TiZrPTe2 [R3m], sheet, 1 layer; PBE+D3(BJ); mean distance to the nearest neighbour: 2.644 Å; height between the outermost atoms: 6.492 Å; lattice constant a: 3.687 Å
ordered Hf0.8Zr0.2Se2 [C2/m]; PBE+D3(BJ) (remark: doubtful: the gap is so narrow that the bands may be inverted); electron effective mass: 0.40 electron masses
ε-TaN(10-10) [P-62m], t_film = 16.5 Å; DFT-PBE (remark: doubtful: it includes the strain energy of another functional's geometry); surface energy: 2.70 J/m²
luzonite-type InGa3P4 [P-43m]; DFT-PBEsol; calculated band gap: 1.17 eV
Ga6 La1 Li1 [P4/mmm]; DFT-r2SCAN; density of states within about 0.4 eV of the Fermi level: 0.378 states/eV per atom
Bi1 S2(001) [C2/m], t_film = 13.2 Å; DFT-PBE; electron affinity: 3.87 eV
Ag1 Al1 Sb2 Se5 [P3m1]; r2SCAN+rVV10 (remark: doubtful: it includes the strain energy of another functional's geometry); formation energy: -0.38 eV per atom
ordered Ga0.5Al0.5P [R3m], Ge_Al defect, 25% Ge doping; DFT-PBE; lattice constant a: 3.910 Å; lattice constant c: 19.07 Å; mean distance from the doped site to its 4 nearest neighbours: 2.431 Å; change in volume per atom: 0.799 %